First-principles data

Crystal & Symmetry & System & lab value & Method & Result \\
\hline
B2O3 & Fdd2 & gap: HSE06, wavelength: 589, thickness: 500 & B2O3 (amorphous, dense glass): refractive index 1.468 (at 589 nm, densified glass); B2O3 (hexagonal, P3121): size of the birefringence 0.033 & an independent-particle absorption spectrum (r2SCAN, shifted to HSE06's gap) & calculated height of the onset of absorption above the band gap 0.39 eV; spread of the onset of absorption between polarisations 0.39 eV; absorption coefficient at 589 nm 0.00 per μm; limiting solar efficiency of a film 500 nm thick 0.0 %; refractive index at 589 nm 1.56; birefringence at 589 nm 0.144 \\
PbF$_2$ & P$\bar{6}$2m & gap: HSE06, wavelength: 589, thickness: 500 & - & an independent-particle absorption spectrum (r2SCAN+rVV10, shifted to HSE06's gap) & calculated height of the onset of absorption above the band gap 0.38 eV; spread of the onset of absorption between polarisations 1.09 eV; absorption coefficient at 589 nm 0.00 per μm; limiting solar efficiency of a film 500 nm thick 0.0 %; Abbe number 33.1 \\
CoSbS & P2$_1$3 & gap: own, wavelength: 589, thickness: 500 & - & DFT (r2SCAN) & calculated height of the onset of absorption above the band gap 0.20 eV; calculated Kane energy of the transition across the least direct gap 0.14 eV; spread of the onset of absorption between polarisations 0.00 eV; absorption coefficient at 589 nm 42.01 per μm; limiting solar efficiency of a film 500 nm thick 22.9 %; refractive index at 589 nm 4.66 \\
Sr$_2$GeP$_4$ & I$\bar{4}$2d & gap: G0W0, wavelength: 808, thickness: 500 & - & an independent-particle absorption spectrum (r2SCAN, shifted to G0W0's gap) & calculated height of the onset of absorption above the band gap 0.46 eV; refractive index at 808 nm 3.17; birefringence at 808 nm 0.272 \\
Cs$_2$Se$_2$ & Pbam & gap: HSE06, wavelength: 480, thickness: 500 & - & an independent-particle absorption spectrum (r2SCAN+rVV10, shifted to HSE06's gap) & calculated height of the onset of absorption above the band gap 0.40 eV; refractive index at 480 nm 2.37; birefringence at 480 nm 0.477 \\
K3Ca2Y3Se8 & Pm & gap: HSE06, wavelength: 589, thickness: 500 & - & an independent-particle absorption spectrum (r2SCAN+rVV10, shifted to HSE06's gap) & calculated height of the onset of absorption above the band gap 0.85 eV; spread of the onset of absorption between polarisations 0.09 eV; absorption coefficient at 589 nm 0.00 per μm; limiting solar efficiency of a film 500 nm thick 4.2 %; refractive index at 589 nm 2.41; birefringence at 589 nm 0.090 \\
α-La$_2$S$_3$ & - & gap: G0W0, wavelength: 589, thickness: 500 & - & an independent-particle absorption spectrum (r2SCAN, shifted to G0W0's gap) & calculated height of the onset of absorption above the band gap 0.73 eV \\
M-type LuTaO$_4$ & - & gap: HSE06, wavelength: 589, thickness: 500 & - & an independent-particle absorption spectrum (r2SCAN, shifted to HSE06's gap) & calculated height of the onset of absorption above the band gap 0.27 eV; spread of the onset of absorption between polarisations 0.15 eV; absorption coefficient at 589 nm 0.00 per μm; limiting solar efficiency of a film 500 nm thick 0.0 %; refractive index at 589 nm 2.10; birefringence at 589 nm 0.104 \\